Within DFT-PBEsol, the point defect Ge_Si in AlKSiO4 (P31c) (1 in 6) is found to have a computed maximum bandgap in the neighbourhood of the Fermi energy of 4.339 eV and a computed energy gap between occupied and unoccupied states of 4.339 eV.